{"formula": "rhombohedral sodium sulfhydrate(11-20) slab", "sg": "R3m", "case": "15.5 Å thick layer", "xc": "r2SCAN", "surface formation energy [J m-2]": 0.30}
{"formula": "orthorhombic Pd2Ni3GeSi3(0 1 0) slab", "sg": "Amm2", "case": "5.4 Å thick layer", "xc": "PET-OMat-S (machine-learned potential)", "surface formation energy [J m-2]": 1.50}
{"formula": "rhombohedral gallium monophosphide(0001) slab", "sg": "R-3m", "case": "12.7 Å thick layer", "xc": "r²SCAN+D3(BJ)", "surface formation energy [J m-2]": 1.83, "experiment": "GaP (zinc-blende, F-43m): surface energy = 1.9 J/m² ((110) face)"}
{"formula": "tetragonal WRh(1 1 0) slab", "sg": "P4/mmm", "case": "7.7 Å thick layer", "xc": "MS-PBEl", "remark": "doubtful: it includes the strain energy of another functional's geometry", "surface formation energy [J m-2]": 3.39}
{"formula": "orthorhombic ordered Hg0.5Zn0.5Se0.5Te0.5(1 0 0) slab", "sg": "Pmn21", "case": "4.3 Å thick layer", "xc": "HSE06", "remark": "doubtful: it includes the strain energy of another functional's geometry", "surface formation energy [J m-2]": 0.13}
{"formula": "tetragonal YHf4Co5(1 1 0) slab", "sg": "P4/mmm", "case": "8.9 Å thick layer", "xc": "r2SCAN", "surface formation energy [J m-2]": 2.04}
{"formula": "tetragonal TiMn2Ga5(1 0 0) slab", "sg": "I4/mmm", "case": "3.8 Å thick layer", "xc": "MACE-MPA-0 (machine-learned potential)", "surface formation energy [J m-2]": 1.27}
{"formula": "cubic MgScRhPd(1 1 0) slab", "sg": "F-43m", "case": "11.2 Å thick layer", "xc": "HISS", "remark": "doubtful: it includes the strain energy of another functional's geometry", "surface formation energy [J m-2]": 1.47}